Calculated properties

Cd5Hg3S8 (P3m1), -0.8% equibiaxial strain in (11-20) by DFT-r2SCAN => electron effective mass 0.09 m₀
C6H16O14 (P-1), -0.5% equibiaxial strain in (001) by r²SCAN+D3(BJ) => electron effective mass 0.67 m₀
CsKSn2As2 (P3m1) by DFT-r2SCAN => electron effective mass 0.14 m₀
Au2Ga2Se3S (Fmm2) by DFT-PBEsol => electron effective mass 0.20 m₀
H5AsCl2 (Imm2) by rev-vdW-DF2 => electron effective mass 0.44 m₀
Ag4CuAuNb2Te8 (I-4m2) by DFT-PBEsol (remark: doubtful) => electron effective mass 1.01 m₀
Ti2RuNiAs2 (I-42d) by BLYP => electron effective mass 1.13 m₀
SbAsSe4 (P-1) by vdW-DF-C09 => electron effective mass 0.45 m₀
C10H24Cu2N4O8 (P-1) by r²SCAN+D3(BJ) (remark: not the ground state; doubtful: two programs disagree under rVV10) => electron effective mass 5.31 m₀
C2N2 (Pbca), at 2 GPa by vdW-DF3-opt2 => electron effective mass 1.92 m₀
RbSrCl3 (P4/mbm) by DFT-HSE06 => electron effective mass 0.44 m₀
C7Br9N (Fdd2) by vdW-DF-cx (remark: doubtful) => electron effective mass 3.65 m₀
CO2 (Pbcn) by rVV10 => electron effective mass 0.71 m₀
C10H14O4Pt (P-1), -1% equibiaxial strain in (001) by r²SCAN+rVV10 => electron effective mass 2.38 m₀
RbMgLiTe2 (I-4m2) by DFT-HSE06 => electron effective mass 0.22 m₀
baddeleyite-type ScOF, +2% biaxial (001) strain at constant perpendicular cell length by DFT-PBEsol => electron effective mass 2.54 m₀